First-principles data

I-42d ZnSiAs2(110) on F-43m InSb(110) / r²SCAN+rVV10 / interface separation energy 0.71 J/m2 / shortest distance across the interface 2.56 Å / interface dipole potential step ΔV 0.43 eV
a-ZrO2 with a crystalline Ni3Ta metal gate, with 2 interfacial O atoms per nm² / r²SCAN with HSE06 band edges (remark: a learned potential made the glass; doubtful) / EF − Ev at the interface 3.717 eV
film of AlInN2 (010) [wurtzite (10-10)] on monoclinic Ga2O3 (100) / r²SCAN+rVV10 / interface separation energy 1.58 J/m2 / shortest distance across the interface 1.97 Å / interface dipole potential step ΔV -0.26 eV
Si(001)/ZrSi2(010) heterointerface with As atoms occupying Si sites, 2D concentration of 0.42×10¹⁴ atoms per cm² / r²SCAN (remark: the contact is strongly strained; an idealized interface; this method failed its lab check) / ΔE_seg (bulk Si → interface) -0.71 eV / interfacial segregation energy relative to bulk ZrSi2 0.09 eV
BeTe (001)/WIr3 interface / r²SCAN with HSE06 band edges (remark: this method failed its lab check) / Ec − EF at the interface 2.16 eV / EF − Ev at the interface 0.24 eV
SiB3 (110)/cubic ZrO2 (111) heterostructure / r²SCAN+rVV10 with HSE06 band edges / valence band offset Ev(SiB3) − Ev(ZrO2) 3.06 eV / conduction band offset Ec(SiB3) − Ec(ZrO2) 0.26 eV
V(110) on ZrO2(001) (tetragonal zirconia structure) / r²SCAN+rVV10 / metal–substrate distance 1.29 Å
Rb2PtS2 (011)/Ca3WO6 (001) heterostructure / r²SCAN+rVV10 with HSE06 band edges / valence band offset Ev(Rb2PtS2) − Ev(Ca3WO6) 2.95 eV / conduction band offset Ec(Rb2PtS2) − Ec(Ca3WO6) 0.74 eV
AlGaAs2 (110)/Fe interface / r²SCAN with HSE06 band edges (remark: this method failed a lab check: a barrier's change between two contacts on one III–V crystal; this method failed a lab check: a barrier's change between two nitrides or other such compounds on Si or Ge) / Ec − EF at the interface 0.63 eV / EF − Ev at the interface 1.11 eV
Ir(111) on C(0001) (graphite structure) / r²SCAN+rVV10 (remark: this method failed its lab check) / work of interfacial separation per unit area 0.55 J/m2 / adhesion energy Wad (capped at twice the metal's surface energy) 0.55 J/m2 / contact angle θ 144 deg
Ni(001) on AlF3(11−20) (rhombohedral trifluoride structure) / r²SCAN+rVV10 (remark: this method failed a lab check: a work of adhesion's change between two substrates) / work of interfacial separation per unit area 0.50 J/m2 / adhesion energy Wad (capped at twice the metal's surface energy) 0.50 J/m2 / contact angle θ 146 deg
crystalline Ta3NbN4 on amorphous Al2O3 with 7 O/nm² between them / r²SCAN (remark: a learned potential made the glass) / vacuum work function of the separated metal slab 6.374 eV
P-4m2 AlInAs2(100) [zincblende (110)] on Amm2 BaTiO3(100) / r²SCAN+rVV10 / interface separation energy 0.95 J/m2 / shortest distance across the interface 1.82 Å / interface dipole potential step ΔV 1.03 eV
C49-TiSi2 on CdSe(10-10) / r²SCAN / interfacial energy 0.55 J/m2
NbC (100) contact to Zn3P2 (001) / r²SCAN+rVV10 with HSE06 band edges (remark: this method failed a lab check: a barrier's change between two metals on one substrate) / Ec − EF at the interface 1.07 eV / EF − Ev at the interface 0.11 eV
a-HfO2 with a Re3Ni metal gate / r²SCAN (remark: a learned potential made the glass; this method failed a lab check: effective work function on HfO₂) / effective work function 4.188 eV